{"compound": "GaMnPd₂", "space_group": "P4/mmm", "method": "PBEsol+DMFT", "maximum long-time d-shell magnetic moment in the paramagnetic phase [Bohr magnetons]": 3.868, "largest instantaneous d-shell magnetic moment [Bohr magnetons]": 3.959}
{"compound": "ordered Mg₀.₅Zn₀.₅O", "space_group": "P-4m2", "system": "(100) surface plane, 4.9 Å thick layer", "method": "r2SCAN+D3(BJ)-ATM", "ionization potential [eV]": 5.73}
{"compound": "CrCsTe₂", "space_group": "R-3m", "system": "(11-20) surface plane, 6.2 Å thick layer", "method": "HSEsol", "calculated energy band gap [eV]": 0.00}
{"compound": "VMoSi", "system": "(10-10) film, about 12 Å thick (on the ordered crystal's own axes), with Nb for the outermost V", "method": "r²SCAN", "vacuum work function [eV]": 4.60}
{"compound": "CoIn₂Sc₃", "space_group": "P4/mmm", "method": "PBEsol", "volume per atom [Å³ per atom]": 19.3}
{"compound": "Co₄NiRu", "space_group": "Amm2", "method": "HSE06", "DOS near EF (about ±0.2 eV) [states/eV per atom]": 0.327, "spin polarization near the Fermi level [%]": -15.92, "maximum atom-resolved spin moment [Bohr magnetons]": 2.134}
{"compound": "K2TlGaF6", "space_group": "R-3", "system": "Br substituting for F, 1 in 18", "method": "SCAN+rVV10", "remark": "doubtful: it includes the strain energy of another functional's geometry", "substitutional energy [eV]": 2.24}
{"compound": "La₃NiRh₂Sn₃", "space_group": "P-62m", "system": "(10-10) surface plane, 6.5 Å thick layer", "method": "LDA", "vacuum work function [eV]": 2.76}
{"compound": "Ni₆PtZn₂", "space_group": "C2/m", "method": "HISS", "DOS near EF (about ±0.2 eV) [states/eV per atom]": 0.254, "spin polarization near the Fermi level [%]": -16.48, "maximum atom-resolved spin moment [Bohr magnetons]": 0.938}
{"compound": "K₂PbTe₄Zr", "space_group": "P2/m", "system": "substitutional Ti impurity at the Zr site (TiZr), 1/4 substitution", "method": "HISS", "calculated largest energy gap near the Fermi level [eV]": 0.814, "calculated HOMO-LUMO gap [eV]": 0.814}
{"compound": "TiMoCo6", "space_group": "Pmm2", "method": "PBEsol", "magnetic moment [μB per atom]": 0.21}
{"compound": "Ba₂SrZn", "space_group": "P4mm", "system": "(110) surface plane, 5.7 Å thick layer", "method": "r²SCAN", "γ_surf [J/m2]": 0.37}
{"compound": "CaCs₂I₄", "space_group": "I4/mmm", "system": "(100) surface plane, 12.1 Å thick layer", "method": "HSE06", "calculated energy band gap [eV]": 4.64}
{"compound": "VWGeSi3", "space_group": "Amm2", "method": "LDA", "DOS near EF (about ±0.4 eV) [states/eV per atom]": 0.335}
{"compound": "Au₃GeSn₄Sr₂", "space_group": "P-4m2", "system": "neutral Sn interstitial (Snᵢ), 30-site supercell", "method": "PBEsol", "DOS near EF (about ±0.4 eV) [states/eV per atom]": 0.364}
{"compound": "AlSi₂Zr₂", "space_group": "C2/c", "system": "(010) surface plane, 5.2 Å thick layer", "method": "rMS-RPBEl", "DOS near EF (about ±0.2 eV) [states/eV per atom]": 0.517}
{"compound": "AuAl", "space_group": "I4/mcm", "system": "(110) surface, 12.3 Å film", "method": "HSE06", "remark": "doubtful", "DOS near EF (about ±0.2 eV) [states/eV per atom]": 0.273}
{"compound": "Sr2Ir4InSb3", "space_group": "C222", "system": "Ge substituting for Sb (4-fold site), 1 in 9", "method": "PBEsol", "DOS near EF (about ±0.4 eV) [states/eV per atom]": 0.553}
{"compound": "MgNbTi₂", "space_group": "P4/mmm", "method": "PBEsol", "DOS near EF (about ±0.4 eV) [states/eV per atom]": 1.264}
{"compound": "Mg₃Si₂", "space_group": "P4₃2₁2", "method": "PBEsol", "incompressibility [GPa]": 59}
{"compound": "AlAs₃In₂", "space_group": "C2", "system": "(100) surface plane, 18.9 Å thick layer", "method": "HSE06", "ionization potential [eV]": 5.43}
{"compound": "W", "space_group": "Pm-3n", "system": "Hf substituting for W (12-fold site), 1 in 32", "method": "PBEsol", "DOS near EF (about ±0.4 eV) [states/eV per atom]": 0.474}
{"compound": "AgMn₂Pd₆", "space_group": "C2/m", "method": "HSE06", "remark": "not the ground state", "magnetic moment [μB per atom]": 1.10}
{"compound": "CaCuPtGe2", "space_group": "I-4m2", "system": "Na substituting for Ca, 1 in 5", "method": "HSE06", "remark": "doubtful: it includes the strain energy of another functional's geometry", "substitutional energy [eV]": 1.73}